Formula, Symmetry, System, Method, Result, expt.
Hf₂Na₆O₇, "P1̄, triclinic", -, DFT (r2SCAN), ρ 5.21 g cm⁻³; energy above the convex hull of competing phases 12 meV atom⁻¹; cohesive energy E_c 5.14 eV/atom, -
Mn4Ta2O9, P-3c1, -, DFT (r2SCAN), ρ 6.92 g cm⁻³; energy above the convex hull of competing phases -19 meV atom⁻¹; cohesive energy E_c 6.12 eV/atom, "density = 6.81 g/cm³ (hexagonal, Mn4Nb2O9 type, X-ray density)"
LaSr₄Te₅, "I4/mmm, tetragonal", -, r2SCAN+rVV10, ρλ product 64.4 10⁻¹⁶ Ω m²; product of bulk resistivity and mean free path along the most favourable axis 45.3 10⁻¹⁶ Ω m²; product of bulk resistivity and mean free path along the least favourable axis 409.3 10⁻¹⁶ Ω m²; degree of current spin polarization (negative when minority-spin dominated) 0.00 %, -
Zn₂CdS₃, "Cmc2₁, orthorhombic", -, DD-RSH-CAM with spin-orbit coupling, calculated lowest direct band-to-band transition energy minus band gap in DD-RSH-CAM 0.00 eV, -
Gd₃SbO₃, "C2/m, monoclinic", -, "Meep, on r2SCAN with the gap of HSE06", wire grid polarizer contrast ratio at 193 nm 26.7 dB; WGP transmission T (λ = 193 nm) 28 %, -
AlZn₂Cu₃, "Cmmm, orthorhombic", -, linear response in r2SCAN, dimensionless e-ph coupling constant 0.27, -
Rh₇Dy₄Ge₆, "Im3̄m, cubic", -, DFT (r2SCAN), ρ 10.34 g cm⁻³; energy above the convex hull of competing phases -41 meV atom⁻¹; total density of states (TDOS) at E_F 0.52 per eV per atom, -
Ca4CoNi2C5, C2/m, "gap: own, wavelength: 193, period: 100, width: 30, height: 150", "r2SCAN+rVV10, with independent particles", 193 nm refractive index (RI) of the film 1.69; film extinction coefficient at 193 nm 1.26, -
zircon-type tantalum borate, -, -, TASK, calculated TASK lowest direct band gap minus fundamental band gap 0.03 eV, -
PbTaF7, P21/m, -, PBE0, net magnetization 0.0 Bohr magnetons per atom, -
SnCa₃Te₄, "P4/mmm, tetragonal", -, r2SCAN+rVV10, ρ 4.85 g cm⁻³; energy above the convex hull of competing phases 12 meV atom⁻¹; cohesive energy E_c 4.02 eV/atom, -
Ta₃LaO₉, "P2₁/m, monoclinic", -, hybrid DFT (HSE06), net magnetization 0.0 Bohr magnetons per atom, -